DFT results

Calculations on Pt2NiCo3 (space group C2/m) with DFT-PBEsol yield a lowest zone-center optical phonon frequency (negative if imaginary) of 105.0 cm⁻¹. With Stillinger-Weber (force field), we obtain for Hg3STe2 (space group Imm2, no. 44) a lowest zone-center optical phonon frequency (negative if imaginary) of 46.94 cm⁻¹. With MACE-MPA-0 (machine-learned potential), we obtain for Pt2Co3Nb3 (space group Pmm2, no. 25) a lowest zone-center optical phonon frequency (negative if imaginary) of 54.93 cm⁻¹. With PET-OMAD-S (machine-learned potential), we obtain for ScPS2 (space group C2/c) a lowest zone-center optical phonon frequency (negative if imaginary) of -215.2 cm⁻¹. Calculations on CsRbH2Cl4 (space group I422) with DFT-PBEsol yield a lowest zone-center optical phonon frequency (negative if imaginary) of 37.13 cm⁻¹. Calculations on CdAsP (space group R3m) with DFT-PBEsol yield a lowest zone-center optical phonon frequency (negative if imaginary) of 61.64 cm⁻¹. With MACE-MPA-0 (machine-learned potential), we obtain for Ni4ZrMg2Ge (space group P4/mmm, no. 123) a lowest zone-center optical phonon frequency (negative if imaginary) of 81.02 cm⁻¹. With DFT (LDA), we obtain for AlFe3Mg2 (space group R-3m, no. 166) a lowest zone-center optical phonon frequency (negative if imaginary) of 122.2 cm⁻¹. With MACE-MPA-0 (machine-learned potential), we obtain for Ru2ReY2 (space group Immm, no. 71) a lowest zone-center optical phonon frequency (negative if imaginary) of 55.20 cm⁻¹. With PET-MAD-S 1.6 (machine-learned potential), we obtain for Ge3Sn3S4Se2 (space group C2/m, no. 12) a lowest zone-center optical phonon frequency (negative if imaginary) of -131.1 cm⁻¹. Calculations on GaCuAu2 (space group Fm-3m, no. 225) with PET-MAD-S 1.6 (machine-learned potential) yield a lowest zone-center optical phonon frequency (negative if imaginary) of 78.79 cm⁻¹. With MACE-MPA-0 (machine-learned potential), we obtain for Ga4Ni2LuDy (space group Amm2, no. 38) (remark: not the ground state) a lowest zone-center optical phonon frequency (negative if imaginary) of 75.82 cm⁻¹. With PET-OMat-S (machine-learned potential), we obtain for Pb2CuReO6 (space group Fm-3m) a lowest zone-center optical phonon frequency (negative if imaginary) of -159.7 cm⁻¹. With HSEsol, we obtain for Ti2V3Mo (space group R-3m) a lowest zone-center optical phonon frequency (negative if imaginary) of 161.8 cm⁻¹. With DFT-PBEsol, we obtain for TiCo5 (space group F-43m) (remark: doubtful) a lowest zone-center optical phonon frequency (negative if imaginary) of 81.97 cm⁻¹. With DFT-PBEsol, we obtain for NiMo2W (space group P4/mmm, no. 123) a lowest zone-center optical phonon frequency (negative if imaginary) of 164.3 cm⁻¹.